Sc4Bi4TeSe3 in I4mm | PET-MAD-S 1.6 (machine-learned potential) (remark: doubtful: the cell and its end members may not have kept one structure) | excess enthalpy over a mechanical mixture of P4/nmm ScBiTe and P4/nmm ScBiSe 11.76 meV atom⁻¹